According to PET-OMAD-S (machine-learned potential), the point defect K_Sc in AlB2-type ScB2 (space group P6/mmm) (1 out of 8) has a ΔE_sub of 7.12 eV. At the r²SCAN+SOC level, a Cs2KRhCl6(110) slab (space group Fm-3m) (film thickness 7.4 Å) (remark: doubtful: it includes the strain energy of another functional's geometry) shows a surface formation energy of 0.22 J/m2. At the optB88-vdW level, a K2Cd3SnP4(010) slab (space group Cm) (film thickness 8.6 Å) (remark: doubtful: it includes the strain energy of another functional's geometry) shows a surface formation energy of 0.57 J/m2. At the rVV10 level, the point defect Cl_S (site 3 of 6) in Ge3Bi2S6 (space group Cm) (1 out of 18) shows a ΔE_sub of -0.22 eV. According to DFT-LDA, the point defect Al_Sn (site 2 of 3) in ordered Sn0.1875Ge0.75Si0.0625 (space group P3m1) (1 out of 9) (remark: doubtful) has a net spin magnetisation per cell of 0.000 μ_B and a maximum spin magnetic moment on a single atom of 0.000 μ_B. According to SevenNet-0 (machine-learned potential), La4YAu5 (space group P4/mmm) has a lowest optical-branch frequency at the BZ center (negative for an imaginary mode) of 16.98 cm^-1. According to r²SCAN+D3(BJ), the point defect V_Cl[0] (4-fold site) in RbBeCl3 (space group C2/m) (30-atom supercell) has a calculated largest energy gap near the Fermi level of 3.998 eV and a calculated energy of the lowest unoccupied state relative to the highest occupied state of 1.564 eV. According to HSE, In substituting for Sn in NiAs-type SnCu (space group P63/mmc) (25% In) has a density of states within about 0.4 eV of the Fermi energy of 0.257 states/eV per atom. According to GGA-PBEsol, a (101)-cut slab of NiAu2Zn3 (~9 Å thick, indexed on the ordered crystal's axes, outermost Au replaced by Pt) (remark: doubtful) has a density of states within about 0.2 eV of the Fermi energy of 0.354 states/eV per atom. At the Stillinger-Weber (force field) level, Cd3Zn3Te4Se2 (space group Cm) shows a polycrystalline shear modulus in the Voigt-Reuss-Hill approximation of 24.79 GPa, a Young's modulus E in the Hill approximation of 64.74 GPa, a maximum zone-centre phonon frequency ω_max of the modelled cell of 295.6 cm^-1, a ν_H of 0.306, an aggregate compressional wave velocity V_P of 3.929 km s⁻¹ and a transverse sound velocity v_t of the polycrystalline aggregate of 2.079 km s⁻¹. According to HSE, K2TlAgH4 (space group Imm2) has a crystallographic density D_x of 4.350 g/cm^3, an average nearest-neighbor distance ⟨d_NN⟩ of 2.126 Å, a lattice constant a of 5.843 Å, a unit-cell edge length b of 8.453 Å, a cell length c of 6.098 Å and a mean separation ⟨d⟩ between thallium and its 3 closest neighbors of 2.238 Å. According to HISS, a PtAu(10-10) slab (space group P6_3/mmc) (film thickness 12.1 Å) (remark: doubtful) has a work function of 5.58 eV. At the HSE level, a MnRh2Ga(110) slab (space group Fm-3m) (film thickness 8.4 Å) shows a net magnetic moment μ of 1.27 μB per atom. At the rev-vdW-DF2 level, Ni2CuAl3 (space group P4/mmm) (remark: doubtful: it includes the strain energy of another functional's geometry) shows an enthalpy of formation of -0.53 eV per atom. According to optB88-vdW, La3W2N6 (space group I4/mmm) has a density of states within about 0.4 eV of the Fermi energy of 0.333 states/eV per atom. At the GGA-PBEsol level, the point defect Au_Al (site 1 of 2) in D022 TiAl3 (1 out of 27) shows a density of states within about 0.4 eV of the Fermi energy of 0.531 states/eV per atom.